formula; space group; case; method; remark; total spin moment m_s of the cell [μ_B]; largest atomic spin magnetic moment [μ_B]
ordered Cd0.8Hg0.2S0.6Te0.4; Cm; Sb_Te (site 1 of 2), 1 in 6; r2SCAN meta-GGA; doubtful; 0.000; 0.000